TDMAHf + clean TiC(100) adsorption system, molecular adsorption, coverage 0.82 nm⁻² by rev-vdW-DF2 → minimum Hf-C distance between adsorbate Hf and surface C 2.44 Å
wurtzite aluminium nitride, pair made of interstitial hydrogen and a calcium-on-aluminum substitution, charge 0, atom: N with 3 Al at 1.83 to 1.84 Å and 1 Ca at 2.19 Å, 2.2 Å from the defect by r²SCAN ΔSCF (remark: such values missed their lab check) → binding-energy shift of the N 1s photoemission peak from its position in the defect-free material -1.00 eV, initial-state contribution to the N 1s core-level shift relative to the perfect crystal -0.94 eV, final-state contribution to the N 1s core-level shift relative to the perfect crystal -0.06 eV
a-InGaZnO (In:Ga:Zn = 4:1:1), Ga atom (with a share of the trapped electrons; neighbours O at 1.86, 1.88 and 2.00 Å; nearest metal Zn at 2.44 Å; 4.07 Å from the defect) at interstitial H (charge -1; as a hydroxyl; nearest metals Zn at 2.4 Å, In at 2.7 Å, In at 3.1 Å, Ga at 3.1 Å and Ga at 3.2 Å) by LAK on r²SCAN geometries (remark: such values missed their lab check; a learned potential made the glass; it may ionize in a larger cell; metals trap two of the electrons, and in HSE06 such forms are almost never as stable as charge +1; includes a lasting rearrangement of the glass) → gallium-71 quadrupolar coupling C_Q 22.8 MHz, electric field gradient asymmetry parameter 0.21
hydroxylated beta-Ga2O3 (010) surface with 5.8 terminal and 5.8 bridging OH groups per square nanometre, reaction O-SnMe(NMe2)2* + H2O → O-SnMe(NMe2)(OH)* + HNMe2 (co-reactant's ligand exchange; following O-H* + SnMe(NMe2)3 → O-SnMe(NMe2)2* + HNMe2; the grafted Sn is bonded to one O and one OH of the surface), 1.37 nm² simulation cell by r²SCAN+rVV10 → TS bond length of the Sn–N bond that is cleaved 2.12 Å, lower limit of the transition-state imaginary frequency 87 cm^-1
hydroxylated wurtzite ZnO(0001), with 5.6 bridging OH per nm², reaction O-H* + BCl3 → O-BCl2* + HCl (first ligand exchange), computational cell spanning 1.08 nm^2 by r²SCAN+rVV10 (remark: not checked against measurements; includes a rearrangement of the surface; other bonds change too; the polar slab has an unscreened field) → energy of adsorption of the unreacted species (exothermic taken as negative) -2.82 eV
ligand-exchange pathway from W(CH3)6 + AlH3 to WH(CH3)5 + AlH2(CH3) in the gas phase by PBE0-D3(BJ)//ωB97X-D3(BJ) (ωB97X-V for some structures) (remark: not checked against measurements) → TS enthalpy at 298 K relative to separated reactants (singlet pathway, step 1 of 2) -22.4 kJ/mol
α-cristobalite SiO2(101) with 4.9 single silanols per nm², band of the O-H stretch of hydrogen-bonded OH bonded to Si (one mode per cell) at the reacting site after the step Hf-O-H* + SiMe3(NMe2) → Hf-O-SiMe3* + HNMe2 (earlier: HfCl4 binds at O-H and loses Cl as HCl, then H2O replaces the grafted group's Cl with OH, releasing HCl (three times)), 1.6 nm² cell by GGA-PBEsol (remark: not checked against measurements; another conformer than in r2SCAN+rVV10; a dipole slope is far from the other methods'; the product may have lower forms) → IIR per cell (E ⊥ surface) 210 km/mol
F_O in amorphous In-Ga-Zn-O (In:Ga:Zn = 2:1:1), parent site O, CN = 4: Zn (1.97 Å), In (2.16, 2.18, 2.26 Å) by r²SCAN (remark: a learned potential made the glass; not checked against measurements; one site in one model) → Fermi level, counted upwards from the conduction band minimum, at which the ion takes two electrons and parts into a neutral O vacancy and a distant ion (charge +1) 0.97 eV
aluminium trifluoride, lattice F atom given an initial recoil energy, 176-atom α-AlF3 supercell at 0 K, 2-fold Al-coordinated recoil atom, kicked ≈3° from a bond, in towards the neighbour, 3° to the nearest bond, 124° off the c axis, b = 0.1 Å for the Al atom 1.8 Å ahead, one trajectory, T_recoil = 56.3 eV by RPBE on r²SCAN geometries (remark: not checked against measurements) → E_stored (relaxed defect configuration) 5.58 eV
α-gallium mononitride, interstitial tungsten, charge +2, spin 1, about Cs symmetry, nucleus: Ga with 3 N at 1.87 to 2.09 Å, 1 W at 2.38 Å and 5 Ga at 2.45 to 2.72 Å, part of the defect, 2.38 Å from the atom with the most spin by PBEsol on HSE06 geometries → nuclear quadrupole coupling constant (NQCC) of gallium-69 -61.8 MHz, local spin population from Voronoi analysis 0.033 electrons
cubic Y2O3 [Ia-3], Zr on Y's site, on the Y site with 6 O neighbours at a mean 2.28 Å, net spin 1 μB at charge 0 and 0 μB at charge -1, in a metastable form at charge 0 by r²SCAN (remark: such barriers missed their lab check, and real ones can be far lower) → classical barrier to electron trapping by the defect in charge state 0, from configuration-coordinate curves 0.17 eV
bare Pd(111) slab, C atom (in C5MoO5; bonded to O, and to 3 Pd of the surface) of reacted Mo(CO)6 (split into C5MoO5 (on Pd) and CO (on Pd)), θ = 0.95 nm⁻² by r²SCAN ΔSCF on r²SCAN+rVV10 geometries (remark: not checked against measurements; other products may be lower) → C 1s core-level shift (work function of the adsorbate-free surface added) with respect to C bound to O and Mo in gaseous molybdenum hexacarbonyl -2.54 eV, initial-state part of the C 1s shift (relative to C bonded to O and Mo in gaseous hexacarbonylmolybdenum, after adding the adsorbate-free surface's work function) 0.53 eV, final-state (screening) part of the C 1s shift (relative to C bonded to O and Mo in gaseous hexacarbonylmolybdenum, after adding the adsorbate-free surface's work function) -3.07 eV
one Zr adatom at the A step of Al(111), the step with a square microfacet by transition-state theory on RPBE with r²SCAN+rVV10's prefactor (remark: the same calculation in r2SCAN+rVV10 missed its lab check on barriers; the adatom is metastable, as it's lower once it enters or rearranges the surface; the prefactor is assumed, and may be tenfold off; only a scale, as the barrier is under 3 kT) → single-path rate of adatom descent at the step via atomic exchange at 250 °C 1.2e+11 s⁻¹, single-path rate of adatom descent at the step via atomic exchange at 400 °C 2.2e+11 s⁻¹
transition state for the gas-phase abstraction reaction ZrCl4 + GeH3 → ZrCl3 + GeH3Cl, reaction path with 2S+1 = 2 by ωB97X-D3(BJ) → imaginary frequency ν‡ (absolute value) 90 cm^-1, length of the extra zirconium-germanium bond connecting the two reaction partners 3.05 Å, bond order (Mayer) of the additional Zr···Ge bonding interaction between the reactants 0.33, total Hirshfeld charge of the reactant 1 fragment -0.27 e, spin density summed over the first reactant's atoms 0.83
a-InGaZnO (In:Ga:Zn = 5:1:6), O atom (bonded to 1 Ga and 3 Zn; to 1 Ga and 2 Zn without the defect; 3.16 Å from the defect) at interstitial H (charge -1; as H on metal; nearest metals Zn at 1.6 Å, In at 2.6 Å, Zn at 2.7 Å, Ga at 3.1 Å and Zn at 3.1 Å) by LAK on r²SCAN geometries (remark: such values missed their lab check; a learned potential made the glass; usually not the lowest form at this charge; includes a lasting rearrangement of the glass) → ¹⁷O C_Q 2.87 MHz
hexagonal lanthanum sesquioxide, cobalt-on-lanthanum substitution, charge +1, spin 5/2, about C3v symmetry, nucleus: Co with 4 O at 1.79 to 1.84 Å, part of the defect and with the most spin by DD-PBE0 on HSE06 geometries → local spin population from Voronoi analysis 3.220 electrons
atomic hydrogen (one atom) on freestanding 1L 1H-MoS2 with one vacancy in the top S sublayer by HSE06-D3(BJ) on r²SCAN+rVV10 geometries (remark: barely checked against measurements) → E(host) + E(free atom) − E(host + atom) at the lowest-energy site 2.78 eV, adsorption energy referenced to ½ H2, at the deepest site -0.52 eV, energy of the most stable site referenced to the pristine-sheet adatom -2.01 eV
RuTi [#221], scandium diffusion via vacancies, substitutional on the Ti site, paired with V_Ti by PBEsol on r²SCAN geometries (remark: not checked against measurements; an upper bound; activation energies built on it missed their lab check) → migration barrier in all three dimensions 2.59 eV, maximum saddle-point energy of the dopant-moving jumps, with the lowest dopant–vacancy pair as zero 2.15 eV
aqueous cleavage of the Si-N bond of Si(OSi(OH)3)(OH)2-NHSiH3 (a cluster model of nitride with silica on it) by HF with HCl, reactants plus 3 explicit H2O, preformed etchant complex conc. 1 M, associative mechanism by r²SCAN-D4/SMD//B3LYP-D4 (remark: this method missed its lab check) → Gibbs free energy of association of the separated reactants into the reactant complex at 25 °C -5.0 kJ/mol, ΔG‡(TS1) vs. separated reactants (Si–F formation + H transfer, 25 °C) 9.8 kJ/mol, free energy ΔG of the reaction intermediate referenced to infinitely separated reactants (adduct, 25 °C) -32.6 kJ/mol, Gibbs free energy change ΔG on going from the separated reactants to the second TS (Si–N scission) at 25 °C -10.3 kJ/mol, relative free energy of the product complex (PC) at 25 °C, with the sum of the isolated reactants set to zero -77.3 kJ/mol
amorphous Ga-Zn-O with Ga:Zn = 1:1, Zn atom (neighbours O at 1.92, 1.95 and 1.97 Å; H at 1.63 Å; nearest metal Ga at 3.09 Å; 1.63 Å from the defect) at an O vacancy holding one H (charge -1; as H on metal; the missing O was bonded to 1 Ga and 3 Zn; nearest metals Zn at 1.7 Å, Zn at 1.9 Å, Ga at 2.2 Å, Zn at 2.6 Å and Ga at 3.2 Å) by r²SCAN (remark: not checked against measurements; a learned potential made the glass; metals trap two of the electrons; without the cell's charged background, about 0.2 eV higher per unit of positive charge; with the core hole its sign may differ) → initial-state chemical shift of the Zn 1s binding energy from its mean in the defect-free film 0.11 eV, initial-state Zn 1s core-level binding energy shift relative to the same atom in the defect-free structure 0.20 eV
diamond-cubic germanium [#227], pair made of interstitial fluorine and a nitrogen substitutional, at the measured lattice, charge 0, C1 but nearly Cs symmetry, local vibrational mode: the 2nd highest of 4 by r²SCAN (remark: the structure may be metastable in r2SCAN) → mode kinetic energy fraction on the defect N 0.92, fraction of the mode's kinetic energy on a Ge atom 1.94 Å from the defect's N atom (larger fraction of 2 such atoms) 0.04, lower of the kinetic energy distribution (KED) fractions for the 2 germanium atoms 1.94 Å from the defect's nitrogen 0.04, angle of the mode eigenvector to a ⟨110⟩ axis at the defect's nitrogen atom 1 degrees
Mg5 cluster adsorbed on clean TiN(100), lowest-energy flat-lying configuration by r²SCAN+rVV10 (remark: the flat form may be barely stable, or a saddle) → smallest Mg-Mg separation within the cluster 2.95 Å, shortest distance to a surface N atom 2.14 Å, Hirshfeld net spin population N↑ − N↓ of the cluster 0.4 μB, adhesion energy relative to the free cluster frozen in its supported geometry (positive = bound) 6.37 eV
the reaction Ru(tmm)(CO)3* → Ru(CO)3* + tmm* on Al-terminated RuAl(100) precovered with 6.2 CH3 per nm², 1.61 nm² cell, tmm: trimethylenemethane by harmonic transition-state theory on r²SCAN+rVV10//rev-vdW-DF2 (remark: the same calculation in rev-vdW-DF2 missed its lab check on clean surfaces' barriers; a lower path may have been missed; DFT didn't follow the whole path; the saddle is mainly another motion than the bond's breaking; may be too fast, as any rise to the separated fragments isn't counted) → log10(k1/s⁻¹), forward step, T = 200 °C -4.0, log10(k1/s⁻¹), forward step, T = 300 °C -1.3, log10(k1/s⁻¹), forward step, T = 400 °C 0.5, log10 of the reactive sticking coefficient at 300 °C, neglecting site blocking by the layer -12.4
rutile-structured TiO2 with Ti-site co-substitution of 2 Al and 1 Mo per 8-f.u. supercell, stress-free C2 phase, most stable arrangement tested, ideal rutile frame with a ≤ b, single-domain state at fixed strain and 0 K by GGA-PBEsol (remark: the same calculation in r2SCAN+rVV10 missed its lab check; functionals give different space groups; the cell is polar, so this may be a frozen ferroelectric's response; undoped rutile TiO2 comes out much too soft) → dielectric constant along b between fields of ±1 MV/cm 106, change in b-axis polarization from 0 to 1 MV/cm, for the stiffer sign of the field 9.12 μC cm⁻², charged energy density for a b-axis field of 1 MV/cm with the dielectrically stiffer polarity 3.84 J/cm³, b-axis polarization induced by a 1 MV/cm field of the softer polarity 9.45 μC cm⁻², Wst (1 MV/cm, E ∥ b, softer sense) 4.14 J/cm³
GaEt3 adsorbed on bare Cu2O(111), molecular adsorption, coverage 0.81 nm⁻² by r²SCAN+rVV10 (remark: partly dissociated, with a bond stretched by over 18%; at best metastable, as a reacted form is lower in r2SCAN+rVV10) → minimum Ga-Cu distance between adsorbate Ga and surface Cu 2.62 Å, minimum Ga-O distance between adsorbate Ga and surface O 2.05 Å, minimum C-Cu distance between adsorbate C and surface Cu 1.97 Å, largest Δr(Ga–C) upon adsorption 0.399 Å
single iron adatom on a bare MgO(100) surface by transition-state theory on rev-vdW-DF2 with r²SCAN+rVV10's prefactor (remark: the same calculation in r2SCAN+rVV10 missed its lab check on barriers) → per-path rate constant for hopping in the lowest-barrier direction at 25 °C 1.1 s⁻¹, per-path rate constant for hopping in the lowest-barrier direction at 100 °C 330 s⁻¹, per-path rate constant for hopping in the lowest-barrier direction at 250 °C 210000 s⁻¹, per-path rate constant for hopping in the lowest-barrier direction at 400 °C 7.4e+06 s⁻¹
interstitial oxygen near the interfaces of a HfO2/SiO2 bilayer dielectric on Si(001), 1.9 Å into the amorphous HfO2 from interface 2, the first interface of SiO2 with HfO2, bonded to 2 Hf + 1 O at charge 0, bonded to 3 Hf at charge -2 by HISS (remark: one site in one model; shallow levels aren't counted) → most stable charge state over the full Si bandgap -2 e
individual Bi atom on the (100) surface of Ir by RPBE (remark: the same calculation in r2SCAN+rVV10 missed its lab check on metal adatoms) → ΔE_ads from the free atom (negative = exothermic) -4.593 eV
Ti-substituted ZnO in the zinc blende structure, 4.17% of cation sites, charge-balanced by empty cation sites (4.17% of cation sites), zero stress, one Zn44Ti2O48 special quasirandom structure (SQS) by HSE06 on r²SCAN+rVV10 geometries (remark: not checked against measurements) → relative energy (wurtzite phase = 0) 24.8 meV per formula unit
c-elemental silicon, pair made of interstitial lithium and a gold substitutional, spin magnetic moments of 3 and 2 μB in charge states +1 and 0, respectively by HSE06 (remark: the spin is unsure) → donor level (+/0) above Ev 0.25 eV, donor level (+/0) below Ec 0.89 eV
3C-carborundum, vanadium-on-silicon substitution, spin magnetic moments of 0 and 1 μB in charge states +1 and 0, respectively by HISS (remark: such values missed their lab check) → photon energy of vertical emission on electron capture at charge +1, if radiative 1.23 eV, vertical optical transition energy for electron ionization at q = 0 2.02 eV, vertical luminescence energy for valence-band hole capture, initial defect charge 0 0.73 eV, vertical absorption energy for exciting a valence band electron to the defect at charge +1 1.52 eV
luzonite-type Ga0.75Al0.25As, carbon-on-arsenic substitution, atomically ordered alloy, each species in equilibrium with its pure elemental phase by r²SCAN with HSE06 band edges (remark: not checked against measurements) → formation energy with the Fermi level at midgap 2.24 eV, preferred defect charge q with the electron chemical potential at mid-gap -1 e